DFT results

Within r²SCAN with semicore states, an O atom (bonded to 3 In and 1 Zn at 2.05 to 2.28 Å) in amorphous In-Zn oxide (In:Zn = 5:1) (defect-free, quenched sample 6) (remark: such values missed their lab check; a learned potential made the glass) is found to have a C_Q(¹⁷O) of 2.48 MHz.

Within HSE06 on r²SCAN geometries, an O atom (bonded to 1 In and 2 Ga; 3.70 Å from the defect) at interstitial H (charge +1; as a hydroxyl; nearest metals Ga at 2.4 Å, Ga at 2.5 Å, Ga at 2.6 Å, Ga at 3.0 Å and Ga at 3.4 Å) in a-InGaO (In:Ga = 1:5) (remark: such values missed their lab check; a learned potential made the glass) is found to have a C_Q(¹⁷O) of 4.30 MHz.

Within LAK on r²SCAN geometries, an O atom (bonded to 3 Ga; 3.78 Å from the defect) at an O vacancy (charge +2; the missing O was bonded to 3 Ga; nearest metals Ga at 2.3 Å, Ga at 2.3 Å, Ga at 2.9 Å, Ga at 3.0 Å and Zn at 3.3 Å) in a-GaZnO (Ga:Zn = 5:1) (remark: such values missed their lab check; a learned potential made the glass; includes a lasting rearrangement of the glass) is found to have a C_Q(¹⁷O) of 5.08 MHz.

An O atom (bonded to 1 Ga and 2 Zn; 3.82 Å from the defect) at an O vacancy (charge 0; the missing O was bonded to 3 Ga; nearest metals Ga at 1.6 Å, Ga at 1.7 Å, Zn at 3.4 Å, Zn at 3.4 Å and Ga at 3.5 Å) in a-GaZnO (Ga:Zn = 2:1) was studied in LAK on r²SCAN geometries (remark: such values missed their lab check; a learned potential made the glass; includes a lasting rearrangement of the glass), where its C_Q(¹⁷O) equals 5.01 MHz.

An O atom (bonded to 2 In and 1 Ga; 3.23 Å from the defect) at interstitial H (charge -1; as H on metal; nearest metals In at 1.8 Å, Ga at 1.9 Å, Zn at 2.5 Å, Zn at 3.2 Å and In at 3.3 Å) in amorphous oxide with a metal composition of In:Ga:Zn = 2:1:3 was studied in LAK on r²SCAN geometries (remark: such values missed their lab check; a learned potential made the glass; usually not the lowest form at this charge; includes a lasting rearrangement of the glass), where its C_Q(¹⁷O) equals 3.06 MHz.

An O atom (bonded to 2 Ga and 1 Zn; 3.60 Å from the defect) at an O vacancy with one H 2.2 Å away (charge -1; as H on metal; the missing O was bonded to 2 Ga and 2 Zn; the metals nearest to the vacant site are Ga at 1.4 Å, Ga at 1.6 Å, Zn at 2.1 Å, Zn at 2.6 Å and Zn at 2.7 Å) in a-GaZnO (Ga:Zn = 1:1) was studied in r2SCAN (remark: such values missed their lab check; a learned potential made the glass; metals trap two of the electrons), where its C_Q(¹⁷O) equals 5.84 MHz and its EFG asymmetry parameter η equals 0.18.

An O atom (bonded to 2 In, 1 Ga and 1 Zn; 3.08 Å from the defect) at an O vacancy holding one H (charge -1; as H on metal; the missing O was bonded to 3 In and 1 Ga; nearest metals In at 2.2 Å, In at 2.6 Å, Ga at 2.7 Å, In at 2.8 Å and In at 3.3 Å) in amorphous oxide with a metal composition of In:Ga:Zn = 5:1:6 was studied in HSE06 on r²SCAN geometries (remark: such values missed their lab check; a learned potential made the glass; it may ionize in a larger cell; metals trap two of the electrons, and in HSE06 such forms are almost never as stable as charge +1), where its C_Q(¹⁷O) equals 1.82 MHz.

An O atom (bonded to 1 In and 2 Ga at 1.86 to 2.06 Å) in amorphous In-Ga oxide (In:Ga = 1:2) (defect-free, quenched sample 6) was studied in r²SCAN with semicore states (remark: such values missed their lab check; a learned potential made the glass), where its C_Q(¹⁷O) equals 5.34 MHz.

An O atom (bonded to 2 In and 2 Ga at 1.95 to 2.30 Å) in amorphous In-Ga-Zn oxide (In:Ga:Zn = 2:3:1) (defect-free, quenched sample 8) was studied in r²SCAN with semicore states (remark: such values missed their lab check; a learned potential made the glass), where its C_Q(¹⁷O) equals 2.37 MHz.

An O atom (bonded to 2 In and 1 Ga; 3.62 Å from the defect) at an O vacancy holding one H (charge -1; as H on metal; the missing O was bonded to 2 In and 1 Ga; nearest metals Ga at 1.5 Å, In at 1.8 Å, In at 2.3 Å, Ga at 3.0 Å and Ga at 3.3 Å) in a-InGaO (In:Ga = 1:1) was studied in HSE06 on r²SCAN geometries (remark: such values missed their lab check; a learned potential made the glass; it may ionize in a larger cell; metals trap two of the electrons, and in HSE06 such forms are almost never as stable as charge +1), where its C_Q(¹⁷O) equals 4.19 MHz.

An O atom (bonded to 1 In, 1 Ga and 1 Zn; 3.17 Å from the defect) at an O vacancy (charge 0; the missing O was bonded to 1 In and 2 Ga; nearest metals Ga at 1.6 Å, Ga at 1.6 Å, In at 2.9 Å, Ga at 3.1 Å and Zn at 3.1 Å) in amorphous oxide with a metal composition of In:Ga:Zn = 1:2:1 was studied in LAK on r²SCAN geometries (remark: such values missed their lab check; a learned potential made the glass), where its C_Q(¹⁷O) equals 4.98 MHz.

Within r2SCAN, an O atom (bonded to 2 In and 1 Ga; 3.06 Å from the defect) at an O vacancy (charge 0; the missing O was bonded to 4 In; nearest metals In at 1.7 Å, In at 2.1 Å, In at 2.1 Å, In at 2.3 Å and Ga at 3.3 Å) in amorphous oxide with a metal composition of In:Ga:Zn = 3:2:1 (remark: such values missed their lab check; a learned potential made the glass) is found to have a C_Q(¹⁷O) of 4.84 MHz and an EFG asymmetry parameter η of 0.38.